First-principles data

We ran DFT-r2SCAN on LaNiIr2 in R-3m and found that its ρλ along the worst axis is 23.0 ×10⁻¹⁶ Ω m².

We ran DFT-r2SCAN on Mo4V3 in R-3, no. 148 and found that its ρλ along the worst axis is 7.68 ×10⁻¹⁶ Ω m².

When NdPt2Ge2 in I4/mmm is calculated with DFT-r2SCAN, the ρλ along the worst axis is 13.7 ×10⁻¹⁶ Ω m².

We ran DFT-r2SCAN on Ti2Au3 in P4/nmm and found that its ρλ along the worst axis is 141 ×10⁻¹⁶ Ω m².

We ran DFT-r2SCAN on Ga3Cu2Ca3 in Cmcm, no. 63 and found that its ρλ along the worst axis is 31.0 ×10⁻¹⁶ Ω m².

When Sr2InBiN in P4/mmm is calculated with r2SCAN+rVV10, the ρλ along the worst axis is 84.0 ×10⁻¹⁶ Ω m².

We ran DFT-r2SCAN on C14 Laves phase Na2Ba in P63/mmc and found that its ρλ along the worst axis is 60.5 ×10⁻¹⁶ Ω m².

We ran DFT-r2SCAN on PtPd8As2 in C2/m, no. 12 and found that its ρλ along the worst axis is 18.7 ×10⁻¹⁶ Ω m².

When Zn3CuPt6 in P21/m, no. 11 is calculated with DFT-r2SCAN, the ρλ along the worst axis is 25.4 ×10⁻¹⁶ Ω m².

We ran DFT-r2SCAN on ordered Hf0.75Ti0.25Ir3 in P4/mmm, no. 123 and found that its ρλ along the worst axis is 10.7 ×10⁻¹⁶ Ω m².

When TiScAs2 in R-3m, no. 166 is calculated with DFT-r2SCAN, the ρλ along the worst axis is 20.5 ×10⁻¹⁶ Ω m² and the spin polarization P of the electric current is -23 %.

We ran DFT-r2SCAN on Ti2PdZn5 in I4/mmm and found that its ρλ along the worst axis is 32.5 ×10⁻¹⁶ Ω m².